First-principles data

Compound & Space group & System & Functional & Result \\
\hline
Mg$_{2}$SnGe$_{3}$O$_{6}$ & Cm & - & r2SCAN meta-GGA & average electron effective mass 0.91 m_e \\
Sn3Pb3O8 & Pm & - & r2SCAN meta-GGA & V/N 17 Å3/atom \\
PdPt$_{2}$NiS$_{8}$ & C2/m & - & HSE06+D3 & ΔE$_{mix}$ vs. R$\bar{3}$m Pt$_{3}$NiS$_{8}$ and R$\bar{3}$m Pd$_{3}$NiS$_{8}$ 0.5 meV/atom \\
1T-HfSe$_{2}$ & P$\bar{3}$m1 & Hf-site Te, on 1 of 9 sublattice sites & r2SCAN+rVV10 & length of lattice vector a 3.781 angstrom; c-axis length 6.195 angstrom; mean dopant–neighbour distance over the 6 closest atoms 2.758 angstrom; volume change per atom 1.338 % \\